Simulation summary

According to DFT-PBE, Ta6CoGe2 [I422] has a density ρ of 14.37 g cm⁻³, a decomposition energy (negative if stable) of 21 meV/atom, an energy of cohesion of 7.14 eV per atom and a density of states at the Fermi level of 0.81 per eV per atom.

At the DFT-r2SCAN level, Cs5Rb2Ni2F11 [I4/mmm] shows a density ρ of 4.77 g cm⁻³, a decomposition energy (negative if stable) of 5 meV/atom and an energy of cohesion of 3.94 eV per atom.